Simulation summary

| compound | case | functional | Bader charge on the reacting W atom in the transition state [e] | Bader charge on the reacting C atom in the transition state [e] | Bader charge on the reacting H atom in the transition state [e] |
|---|---|---|---|---|---|
| pristine W(110) | reaction SiMe3Cl → C3H8ClSi* + H* (by C-H scission; SiMe3Cl = chlorotrimethylsilane), surface cell area 1.13 nm² | r2SCAN+rVV10 | 0.25 | -1.05 | -0.14 |